Calculated properties

Within r2SCAN on r2SCAN+rVV10 geometries, a free-standing (-111) film of 6 cation layers cut from monoclinic (P21/c) Hf0.5Zr0.5O2 (Hf and Zr in alternate planes, bare, doped with 1 La for Hf and 1 F for O per 44 Å² cell, dopants in the second cation layer) (remark: not checked against measurements) is found to have a La substitution energy, hexagonal La2O3 and HF consumed and monoclinic HfO2 and H2O produced of 0.114 eV per La and a Δ(E_vac,near − E_vac,far) on doping (faces near to and far from the dopants) of 0.48 eV.
an unsupported (001) nanosheet comprising 6 cationic layers of m-ZrO2 (P21/c) (2×1, no adsorbates, 2 La_Zr + 1 V_O / 54 Å², dopants mid-film) was studied in one-shot HSE06 on r2SCAN+rVV10 orbitals and geometries (remark: not checked against measurements; the doped film is only metastable), where its La dopant formation energy with hexagonal La2O3 as source and monoclinic ZrO2 as sink equals 0.380 eV per La.
a vacuum-separated HfO2 (111) slab containing 6 cation planes and constructed from the non-centrosymmetric orthorhombic structure (space group Pca2_1) (polar axis c, with 1 × (OH⁻ added on the positive face and H⁺ added on the negative face), doped with 1 La for Hf and 1 interstitial H per 45 Å² cell, dopants in the outermost cation layer at the polarization's positive face) was studied in one-shot HSE06 on r2SCAN+rVV10 orbitals and geometries (remark: not checked against measurements; includes a lasting rearrangement of the host), where its dopant solution energy (H2O and hexagonal La2O3 consumed, monoclinic HfO2 formed) equals -2.226 eV per La.